Relaxed structures from a DFT study of Rh(C2H4)2(acac) adsorbed on Rh(111) precovered with 5.7 NH per nm²

They can include metastable forms and reference structures, such as a clean host or a free molecule. Learned potentials proposed many of the starting structures, and made any amorphous part.

A slab (C9H24N9O2Rh101), relaxed in rev-vdW-DF2 with the first 50 atoms held:
145
Lattice="13.4753 0 0 -6.7377 11.67 0 0 0 25" pbc="T T F"
Rh 0 1.556 6
Rh 2.695 1.556 6
Rh 5.39 1.556 6
Rh 8.085 1.556 6
Rh 10.78 1.556 6
Rh -1.347 3.89 6
Rh 1.348 3.89 6
Rh 4.043 3.89 6
Rh 6.738 3.89 6
Rh 9.433 3.89 6
Rh -2.695 6.224 6
Rh 0 6.224 6
Rh 2.695 6.224 6
Rh 5.39 6.224 6
Rh 8.085 6.224 6
Rh -4.043 8.558 6
Rh -1.347 8.558 6
Rh 1.348 8.558 6
Rh 4.043 8.558 6
Rh 6.738 8.558 6
Rh -5.39 10.892 6
Rh -2.695 10.892 6
Rh 0 10.892 6
Rh 2.695 10.892 6
Rh 5.39 10.892 6
Rh 1.348 0.778 8.2
Rh 4.043 0.778 8.2
Rh 6.738 0.778 8.2
Rh 9.433 0.778 8.2
Rh 12.128 0.778 8.2
Rh 0 3.112 8.2
Rh 2.695 3.112 8.2
Rh 5.39 3.112 8.2
Rh 8.085 3.112 8.2
Rh 10.78 3.112 8.2
Rh -1.347 5.446 8.2
Rh 1.348 5.446 8.2
Rh 4.043 5.446 8.2
Rh 6.738 5.446 8.2
Rh 9.433 5.446 8.2
Rh -2.695 7.78 8.2
Rh 0 7.78 8.2
Rh 2.695 7.78 8.2
Rh 5.39 7.78 8.2
Rh 8.085 7.78 8.2
Rh -4.043 10.114 8.2
Rh -1.347 10.114 8.2
Rh 1.348 10.114 8.2
Rh 4.043 10.114 8.2
Rh 6.738 10.114 8.2
Rh 4.05 2.33 10.349
Rh 12.114 2.321 10.347
Rh 4.043 6.998 10.337
Rh 8.078 9.342 10.349
Rh 2.697 0.004 10.361
Rh 5.388 0.002 10.403
Rh 8.088 0.003 10.362
Rh 1.363 2.324 10.38
Rh 6.744 2.343 10.376
Rh 9.432 2.34 10.388
Rh -0.016 4.665 10.389
Rh 2.684 4.673 10.373
Rh 5.383 4.67 10.367
Rh 8.093 4.677 10.372
Rh 10.771 4.67 10.366
Rh -1.361 7.003 10.375
Rh 1.324 6.992 10.402
Rh 6.729 7.01 10.4
Rh 9.433 6.992 10.376
Rh -2.709 9.336 10.363
Rh -0.007 9.343 10.36
Rh 2.7 9.326 10.381
Rh 5.385 9.326 10.404
Rh 4.037 11.662 10.358
Rh 6.733 11.662 10.369
Rh 10.757 1.541 12.538
Rh 0.011 1.606 12.494
Rh -1.339 3.823 12.538
Rh 4.004 3.896 12.535
Rh -1.39 8.584 12.507
Rh 8.078 1.617 12.594
Rh 1.322 3.902 12.565
Rh 6.78 3.918 12.551
Rh -0.011 6.217 12.594
Rh 2.633 6.212 12.589
Rh -3.996 8.532 12.561
Rh 1.289 8.53 12.578
Rh 4.029 8.488 12.568
Rh -2.704 10.837 12.579
Rh 2.685 1.572 12.746
Rh 5.396 1.607 12.704
Rh 9.52 3.878 12.669
Rh -2.654 6.233 12.706
Rh 5.355 6.209 12.743
Rh 8.106 6.189 12.706
Rh 6.757 8.584 12.735
Rh -5.418 10.938 12.69
Rh 2.694 10.851 12.716
Rh 5.339 10.903 12.679
Rh -0.017 10.899 12.767
N 8.205 7.803 13.849
N 10.757 0.1 13.88
N 6.782 0.879 13.889
N 4.051 2.491 13.878
N 6.723 5.342 13.885
N 3.913 7.007 13.867
N 1.345 9.974 13.895
N 6.687 10.185 13.903
N -3.981 11.587 13.87
O -1.854 3.435 14.554
C 10.396 4.089 14.646
C -2.996 5.556 14.733
O -0.539 6.014 14.677
C -1.844 6.418 14.746
H 10.787 0.16 14.907
H 6.817 0.893 14.916
H -0.186 1.449 14.918
H 4.06 2.535 14.906
H 6.728 5.315 14.913
H 3.85 7.045 14.892
H 8.197 7.838 14.878
H 1.366 9.938 14.922
H 6.693 10.206 14.932
H -3.94 11.579 14.898
H -1.245 8.48 15.036
H 2.411 5.176 15.08
H 9.58 6.015 15.155
Rh -0.045 4.094 15.341
H 9.4 2.344 15.44
H -2.961 8.171 15.412
C -1.951 7.747 15.465
H 1.469 1.829 15.635
C 0.397 2.036 15.644
H 8.48 3.854 15.647
C 9.488 3.417 15.665
C 1.961 4.591 15.887
H 2.527 3.7 16.18
H -1.673 7.589 16.524
H 9.913 3.542 16.68
H 0.767 6.22 16.664
C -0.236 2.571 16.783
C 1.056 5.173 16.792
H -1.305 2.405 16.947
H 0.342 2.764 17.691
H 0.933 4.778 17.803

A slab (C9H24N9O2Rh101), relaxed in rev-vdW-DF2 with the first 50 atoms held:
145
Lattice="13.4753 0 0 -6.7377 11.67 0 0 0 25" pbc="T T F"
Rh 0 1.556 6
Rh 2.695 1.556 6
Rh 5.39 1.556 6
Rh 8.085 1.556 6
Rh 10.78 1.556 6
Rh -1.347 3.89 6
Rh 1.348 3.89 6
Rh 4.043 3.89 6
Rh 6.738 3.89 6
Rh 9.433 3.89 6
Rh -2.695 6.224 6
Rh 0 6.224 6
Rh 2.695 6.224 6
Rh 5.39 6.224 6
Rh 8.085 6.224 6
Rh -4.043 8.558 6
Rh -1.347 8.558 6
Rh 1.348 8.558 6
Rh 4.043 8.558 6
Rh 6.738 8.558 6
Rh -5.39 10.892 6
Rh -2.695 10.892 6
Rh 0 10.892 6
Rh 2.695 10.892 6
Rh 5.39 10.892 6
Rh 1.348 0.778 8.2
Rh 4.043 0.778 8.2
Rh 6.738 0.778 8.2
Rh 9.433 0.778 8.2
Rh 12.128 0.778 8.2
Rh 0 3.112 8.2
Rh 2.695 3.112 8.2
Rh 5.39 3.112 8.2
Rh 8.085 3.112 8.2
Rh 10.78 3.112 8.2
Rh -1.347 5.446 8.2
Rh 1.348 5.446 8.2
Rh 4.043 5.446 8.2
Rh 6.738 5.446 8.2
Rh 9.433 5.446 8.2
Rh -2.695 7.78 8.2
Rh 0 7.78 8.2
Rh 2.695 7.78 8.2
Rh 5.39 7.78 8.2
Rh 8.085 7.78 8.2
Rh -4.043 10.114 8.2
Rh -1.347 10.114 8.2
Rh 1.348 10.114 8.2
Rh 4.043 10.114 8.2
Rh 6.738 10.114 8.2
Rh -0.001 0.003 10.333
Rh -4.042 7.006 10.349
Rh 2.684 0.006 10.385
Rh 5.389 0.007 10.367
Rh 8.087 -0.001 10.386
Rh 10.782 0 10.365
Rh 1.34 2.328 10.362
Rh 4.048 2.337 10.363
Rh 6.74 2.333 10.35
Rh 9.431 2.334 10.359
Rh 12.126 2.331 10.394
Rh -2.695 4.671 10.366
Rh -0.003 4.669 10.388
Rh 2.689 4.676 10.362
Rh 5.388 4.662 10.386
Rh 8.084 4.665 10.369
Rh -1.348 7.006 10.399
Rh 1.339 7.003 10.354
Rh 4.034 7.001 10.37
Rh 6.738 6.997 10.361
Rh -2.71 9.338 10.366
Rh 0.008 9.332 10.358
Rh 2.691 9.331 10.387
Rh 5.388 9.342 10.357
Rh 8.073 9.34 10.391
Rh 9.421 3.903 12.503
Rh -0.038 1.58 12.615
Rh 2.748 1.559 12.62
Rh 5.404 1.58 12.597
Rh 10.757 1.601 12.618
Rh 1.357 3.834 12.605
Rh -1.343 3.866 12.623
Rh 6.725 3.947 12.598
Rh 4.021 3.955 12.617
Rh 2.676 6.241 12.604
Rh 5.372 6.218 12.624
Rh 8.08 6.192 12.62
Rh 6.71 8.543 12.594
Rh -4.089 8.583 12.594
Rh -1.358 8.628 12.583
Rh 1.384 8.587 12.606
Rh 4.058 8.616 12.625
Rh -5.355 10.895 12.607
Rh -2.727 10.933 12.645
Rh -0.012 10.861 12.592
Rh 2.702 10.877 12.622
Rh 5.4 10.912 12.608
Rh 8.076 1.561 12.726
Rh -2.694 6.241 12.709
Rh -0.002 6.232 12.721
N 0.022 0.007 13.81
N 6.667 2.416 13.843
N 9.351 7.062 13.822
N 5.373 7.779 13.849
N -1.362 10.153 13.849
N 9.487 0.747 13.871
N 2.713 3.113 13.85
N -1.364 5.377 13.902
N 1.414 7.067 13.858
H 0 0.002 14.838
H 9.52 0.72 14.896
H 6.589 2.424 14.867
H 2.684 3.117 14.876
H -1.403 5.385 14.93
H 1.491 7.1 14.882
H 9.305 7.167 14.871
H 5.398 7.771 14.876
H -1.298 10.135 14.873
H 10.71 3.199 15.348
H 5.438 4.909 15.315
H 7.266 8.787 15.733
H -4.694 9.815 15.811
H -1.941 7.715 15.891
C 8.11 9.131 16.337
H -2.682 9.363 16.252
H 7.82 3.215 16.417
C 10.447 3.288 16.421
C 5.693 4.796 16.389
C 8.138 4.25 16.544
C 9.523 4.46 16.607
C 7.122 5.219 16.588
C -2.511 8.337 16.589
H 9.976 2.345 16.731
H 5.527 3.747 16.671
O 10.11 5.593 16.782
O 7.293 6.484 16.751
H 11.377 3.442 16.985
H 5.022 5.447 16.965
Rh 9.115 7.367 16.988
C 8.069 9.063 17.736
C -2.589 8.023 17.953
H 7.179 8.684 18.245
H -2.098 7.126 18.338
H -4.765 9.71 18.34
H -2.795 8.798 18.694

A slab (C9H24N9O2Rh101), relaxed in rev-vdW-DF2 with the first 50 atoms held:
145
Lattice="13.4753 0 0 -6.7377 11.67 0 0 0 25" pbc="T T F"
Rh 0 1.556 6
Rh 2.695 1.556 6
Rh 5.39 1.556 6
Rh 8.085 1.556 6
Rh 10.78 1.556 6
Rh -1.347 3.89 6
Rh 1.348 3.89 6
Rh 4.043 3.89 6
Rh 6.738 3.89 6
Rh 9.433 3.89 6
Rh -2.695 6.224 6
Rh 0 6.224 6
Rh 2.695 6.224 6
Rh 5.39 6.224 6
Rh 8.085 6.224 6
Rh -4.043 8.558 6
Rh -1.347 8.558 6
Rh 1.348 8.558 6
Rh 4.043 8.558 6
Rh 6.738 8.558 6
Rh -5.39 10.892 6
Rh -2.695 10.892 6
Rh 0 10.892 6
Rh 2.695 10.892 6
Rh 5.39 10.892 6
Rh 1.348 0.778 8.2
Rh 4.043 0.778 8.2
Rh 6.738 0.778 8.2
Rh 9.433 0.778 8.2
Rh 12.128 0.778 8.2
Rh 0 3.112 8.2
Rh 2.695 3.112 8.2
Rh 5.39 3.112 8.2
Rh 8.085 3.112 8.2
Rh 10.78 3.112 8.2
Rh -1.347 5.446 8.2
Rh 1.348 5.446 8.2
Rh 4.043 5.446 8.2
Rh 6.738 5.446 8.2
Rh 9.433 5.446 8.2
Rh -2.695 7.78 8.2
Rh 0 7.78 8.2
Rh 2.695 7.78 8.2
Rh 5.39 7.78 8.2
Rh 8.085 7.78 8.2
Rh -4.043 10.114 8.2
Rh -1.347 10.114 8.2
Rh 1.348 10.114 8.2
Rh 4.043 10.114 8.2
Rh 6.738 10.114 8.2
Rh -0.004 0.007 10.337
Rh 5.39 4.657 10.349
Rh 5.39 9.337 10.328
Rh 2.699 0.004 10.398
Rh 8.084 0.006 10.356
Rh 10.765 0.029 10.399
Rh 1.364 2.328 10.382
Rh 4.036 2.32 10.376
Rh 6.733 2.328 10.378
Rh 9.433 2.34 10.379
Rh 12.12 2.341 10.358
Rh 0.005 4.669 10.379
Rh 2.687 4.661 10.365
Rh 8.081 4.661 10.353
Rh 10.78 4.661 10.368
Rh -4.038 7.015 10.385
Rh -1.347 7.004 10.385
Rh 1.343 7.002 10.375
Rh 4.038 6.994 10.353
Rh 6.74 7.005 10.368
Rh -5.38 9.344 10.379
Rh -2.691 9.344 10.373
Rh 0 9.337 10.391
Rh 2.689 9.336 10.354
Rh -1.361 11.664 10.409
Rh 0.02 1.52 12.539
Rh 1.36 3.835 12.499
Rh 6.726 3.918 12.496
Rh 6.715 8.528 12.542
Rh -1.392 8.563 12.499
Rh 4.112 8.584 12.499
Rh 5.356 10.845 12.496
Rh -5.481 10.875 12.532
Rh 5.326 1.57 12.636
Rh 4.041 3.932 12.645
Rh 5.433 6.257 12.595
Rh 8.029 6.257 12.568
Rh -4.069 8.57 12.583
Rh 2.739 10.842 12.593
Rh 10.78 1.516 12.722
Rh 8.066 1.57 12.672
Rh -1.301 3.868 12.717
Rh 9.374 3.891 12.721
Rh -2.72 6.225 12.712
Rh 0.025 6.236 12.683
Rh 2.723 6.236 12.694
Rh 1.364 8.53 12.686
Rh -0.005 10.882 12.74
Rh -2.717 10.801 12.771
Rh 2.604 1.456 12.919
N 6.672 0.844 13.879
N -1.225 2.24 13.862
N 9.397 2.306 13.905
N 4.051 2.423 13.873
N -1.318 5.459 13.894
N 4.14 5.5 13.881
N 9.289 5.516 13.873
N 1.368 6.987 13.919
N 1.445 10.099 13.876
O -5.625 11.282 14.576
O -3.974 8.947 14.682
C 2.245 0.385 14.79
C -2.994 9.895 14.788
C -3.215 11.31 14.82
H 6.698 0.88 14.908
H -1.192 2.194 14.89
H 9.395 2.302 14.934
H 4.194 2.501 14.888
H -1.338 5.451 14.923
H 4.145 5.482 14.909
H 9.286 5.551 14.901
H 1.367 6.995 14.947
H 1.496 10.131 14.902
H 5.329 10.811 14.93
H -1.431 8.407 14.999
H 7.181 6.692 15.056
H 4.353 0.204 15.26
Rh 7.552 9.367 15.338
H 4.817 9.127 15.471
C -1.776 9.335 15.491
H -0.947 10.054 15.506
C 5.522 9.954 15.592
H 1.112 1.97 15.725
C 1.986 1.341 15.947
C 6.966 7.373 15.883
H 2.839 1.998 16.164
H 5.925 7.358 16.221
H -2.065 9.081 16.529
H 9.02 7.553 16.552
C 7.98 7.837 16.738
C 6.24 10.15 16.787
H 1.783 0.752 16.86
H 6.589 11.149 17.061
H 6.093 9.472 17.633
H 7.762 8.146 17.763

A slab (C9H24N9O2Rh101), relaxed in rev-vdW-DF2 with the first 50 atoms held:
145
Lattice="13.4753 0 0 -6.7377 11.67 0 0 0 25" pbc="T T F"
Rh 0 1.556 6
Rh 2.695 1.556 6
Rh 5.39 1.556 6
Rh 8.085 1.556 6
Rh 10.78 1.556 6
Rh -1.347 3.89 6
Rh 1.348 3.89 6
Rh 4.043 3.89 6
Rh 6.738 3.89 6
Rh 9.433 3.89 6
Rh -2.695 6.224 6
Rh 0 6.224 6
Rh 2.695 6.224 6
Rh 5.39 6.224 6
Rh 8.085 6.224 6
Rh -4.043 8.558 6
Rh -1.347 8.558 6
Rh 1.348 8.558 6
Rh 4.043 8.558 6
Rh 6.738 8.558 6
Rh -5.39 10.892 6
Rh -2.695 10.892 6
Rh 0 10.892 6
Rh 2.695 10.892 6
Rh 5.39 10.892 6
Rh 1.348 0.778 8.2
Rh 4.043 0.778 8.2
Rh 6.738 0.778 8.2
Rh 9.433 0.778 8.2
Rh 12.128 0.778 8.2
Rh 0 3.112 8.2
Rh 2.695 3.112 8.2
Rh 5.39 3.112 8.2
Rh 8.085 3.112 8.2
Rh 10.78 3.112 8.2
Rh -1.347 5.446 8.2
Rh 1.348 5.446 8.2
Rh 4.043 5.446 8.2
Rh 6.738 5.446 8.2
Rh 9.433 5.446 8.2
Rh -2.695 7.78 8.2
Rh 0 7.78 8.2
Rh 2.695 7.78 8.2
Rh 5.39 7.78 8.2
Rh 8.085 7.78 8.2
Rh -4.043 10.114 8.2
Rh -1.347 10.114 8.2
Rh 1.348 10.114 8.2
Rh 4.043 10.114 8.2
Rh 6.738 10.114 8.2
Rh 0 0.001 10.333
Rh 1.342 7.004 10.347
Rh 2.684 0.006 10.388
Rh 5.388 0.009 10.369
Rh 8.085 0 10.388
Rh 10.783 0.001 10.366
Rh 1.342 2.327 10.361
Rh 4.048 2.337 10.366
Rh 6.739 2.335 10.353
Rh 9.43 2.334 10.359
Rh 12.126 2.328 10.389
Rh -2.695 4.67 10.366
Rh -0.001 4.664 10.379
Rh 2.69 4.677 10.365
Rh 5.389 4.664 10.389
Rh 8.083 4.665 10.372
Rh -4.041 7.005 10.352
Rh -1.349 7.007 10.388
Rh 4.035 7.001 10.372
Rh 6.739 6.997 10.364
Rh -2.713 9.338 10.37
Rh 0.005 9.334 10.356
Rh 2.695 9.333 10.381
Rh 5.39 9.341 10.356
Rh 8.075 9.341 10.396
Rh 9.422 3.902 12.503
Rh -0.037 1.579 12.609
Rh 2.75 1.559 12.622
Rh 5.408 1.584 12.605
Rh 10.757 1.6 12.617
Rh 1.357 3.835 12.606
Rh -1.342 3.858 12.618
Rh 4.02 3.958 12.621
Rh 6.724 3.951 12.607
Rh 2.672 6.245 12.617
Rh 5.366 6.219 12.631
Rh 8.082 6.191 12.621
Rh 6.711 8.545 12.596
Rh -4.091 8.574 12.609
Rh -1.361 8.627 12.585
Rh 1.378 8.597 12.588
Rh 4.054 8.619 12.621
Rh -5.352 10.893 12.614
Rh -2.723 10.932 12.647
Rh -0.016 10.863 12.599
Rh 2.699 10.879 12.624
Rh 5.399 10.912 12.607
Rh 8.074 1.563 12.729
Rh -2.691 6.237 12.719
Rh -0.011 6.227 12.662
N 0.021 0.011 13.809
N 9.352 7.046 13.843
N 1.364 7.075 13.819
N 5.369 7.789 13.848
N 9.487 0.751 13.873
N 6.673 2.424 13.856
N 2.713 3.114 13.852
N -1.33 5.37 13.882
N -1.363 10.147 13.853
H -0.009 0.025 14.835
H 9.519 0.735 14.9
H 6.603 2.44 14.881
H 2.692 3.125 14.878
H -1.256 5.384 14.908
H 1.292 7.13 14.852
H 9.338 7.099 14.871
H 5.385 7.809 14.874
H -1.31 10.071 14.879
H -3.748 10.044 15.46
H 0.98 9.63 15.68
H 10.024 4.541 15.823
H 2.412 8.582 16.146
H 1.061 5.174 16.256
C 1.448 9.004 16.447
H 2.465 6.349 16.468
C -3.611 9.879 16.547
C -2.715 8.689 16.75
O -1.454 8.928 16.674
C 1.498 5.994 16.836
C 10.018 4.917 16.864
O -1.369 6.006 16.893
C -2.644 6.182 16.926
C -3.301 7.422 16.941
H 9.087 7.399 17.034
Rh 0.015 7.521 16.999
H -4.604 9.723 16.989
H -3.146 10.782 16.963
H 8.973 5.079 17.158
H 10.475 4.143 17.495
C 1.122 9.141 17.803
H 0.384 9.882 18.121
C 1.141 6.183 18.18
H 1.825 8.827 18.578
H 0.418 5.515 18.656
H 1.818 6.696 18.867

A slab (C9H24N9O2Rh101), relaxed in rev-vdW-DF2 with the first 50 atoms held:
145
Lattice="13.4753 0 0 -6.7377 11.67 0 0 0 30" pbc="T T F"
Rh 0 1.556 6
Rh 2.695 1.556 6
Rh 5.39 1.556 6
Rh 8.085 1.556 6
Rh 10.78 1.556 6
Rh -1.347 3.89 6
Rh 1.348 3.89 6
Rh 4.043 3.89 6
Rh 6.738 3.89 6
Rh 9.433 3.89 6
Rh -2.695 6.224 6
Rh 0 6.224 6
Rh 2.695 6.224 6
Rh 5.39 6.224 6
Rh 8.085 6.224 6
Rh -4.043 8.558 6
Rh -1.347 8.558 6
Rh 1.348 8.558 6
Rh 4.043 8.558 6
Rh 6.738 8.558 6
Rh -5.39 10.892 6
Rh -2.695 10.892 6
Rh 0 10.892 6
Rh 2.695 10.892 6
Rh 5.39 10.892 6
Rh 1.348 0.778 8.2
Rh 4.043 0.778 8.2
Rh 6.738 0.778 8.2
Rh 9.433 0.778 8.2
Rh 12.128 0.778 8.2
Rh 0 3.112 8.2
Rh 2.695 3.112 8.2
Rh 5.39 3.112 8.2
Rh 8.085 3.112 8.2
Rh 10.78 3.112 8.2
Rh -1.347 5.446 8.2
Rh 1.348 5.446 8.2
Rh 4.043 5.446 8.2
Rh 6.738 5.446 8.2
Rh 9.433 5.446 8.2
Rh -2.695 7.78 8.2
Rh 0 7.78 8.2
Rh 2.695 7.78 8.2
Rh 5.39 7.78 8.2
Rh 8.085 7.78 8.2
Rh -4.043 10.114 8.2
Rh -1.347 10.114 8.2
Rh 1.348 10.114 8.2
Rh 4.043 10.114 8.2
Rh 6.738 10.114 8.2
Rh 0 0.001 10.332
Rh 2.683 0.006 10.384
Rh 5.388 0.007 10.369
Rh 10.781 0.001 10.366
Rh 1.342 2.328 10.36
Rh 4.049 2.337 10.364
Rh 6.739 2.334 10.352
Rh 9.43 2.334 10.358
Rh 12.126 2.331 10.392
Rh -2.695 4.672 10.365
Rh -0.001 4.668 10.387
Rh 2.691 4.676 10.36
Rh 5.389 4.664 10.385
Rh 8.084 4.666 10.371
Rh -4.041 7.007 10.354
Rh -1.347 7.005 10.401
Rh 1.34 7.004 10.354
Rh 4.036 7.002 10.37
Rh 6.74 6.997 10.364
Rh -2.712 9.337 10.371
Rh 0.006 9.332 10.36
Rh 2.69 9.333 10.387
Rh 5.389 9.341 10.355
Rh 8.077 9.341 10.398
Rh 1.346 11.669 10.39
Rh 9.424 3.902 12.501
Rh -0.036 1.579 12.605
Rh 2.751 1.558 12.62
Rh 5.41 1.583 12.605
Rh 10.758 1.6 12.616
Rh 1.361 3.834 12.602
Rh -1.342 3.866 12.611
Rh 4.025 3.957 12.611
Rh 6.727 3.951 12.601
Rh 2.678 6.242 12.602
Rh 5.373 6.219 12.626
Rh 8.088 6.193 12.623
Rh 6.712 8.544 12.593
Rh -4.09 8.569 12.616
Rh -1.36 8.625 12.583
Rh 1.383 8.588 12.605
Rh 4.057 8.618 12.617
Rh -5.351 10.893 12.61
Rh -2.724 10.932 12.638
Rh -0.017 10.859 12.599
Rh 2.701 10.88 12.624
Rh 5.399 10.912 12.604
Rh 8.076 1.562 12.726
Rh -2.695 6.239 12.72
Rh 0 6.23 12.718
N 0.021 0.008 13.804
N 2.723 3.116 13.845
N 5.372 7.787 13.843
N 9.489 0.753 13.872
N 6.677 2.426 13.851
N -1.358 5.368 13.898
N 9.354 7.043 13.863
N 1.414 7.067 13.856
N -1.375 10.147 13.853
H 6.727 11.668 14.831
H 9.519 0.741 14.898
H 6.614 2.449 14.877
H 2.722 3.128 14.871
H -1.369 5.358 14.927
H 1.491 7.101 14.881
H 9.306 7.069 14.889
H 5.386 7.806 14.869
H -1.353 10.129 14.879
H -0.92 2.78 15.745
H 0.448 3.887 15.75
H 0.729 2.141 15.997
C 0.053 2.975 16.226
C -0.129 3.192 17.703
O -0.909 4.166 18.012
H 10.182 5.072 18.128
H 1.173 1.577 18.173
H -1.409 6.721 18.232
C 0.54 2.35 18.607
C -3.089 5.617 19.054
C -2.033 6.538 19.112
H 9.544 5.69 19.744
Rh -1.401 4.687 19.929
H -2.035 7.341 19.852
C 0.477 2.397 20.009
H 1.914 0.773 20.192
O -0.213 3.221 20.71
C 1.272 1.403 20.817
H 0.579 0.761 21.382
H 1.887 1.939 21.554
C -2.361 4.726 21.815
H 10.1 5.126 21.764
C -1.255 5.587 21.841
H -1.389 6.67 21.803
H 11.195 3.716 22.227
H -0.305 5.251 22.263
